C migration along the Σ9 (221)[1-10] symmetrical tilt grain boundary in fcc Rh was studied in RPBE (remark: the same calculation in r2SCAN missed its lab check), where its segregation energy referenced to the solute's lowest-energy site in bulk Rh (negative values favor segregation) equals -0.49 eV.